Within r2SCAN, Ga3Al10O17 (C2/m) (element: Ga) is found to have a mean Ga 2p3/2 core-level shift due to screening of 1.11 eV.